According to AM05, NaMnF3 in Pnma (remark: in its own antiferromagnetic order) has a magnetic moment of 0.00 μB per atom.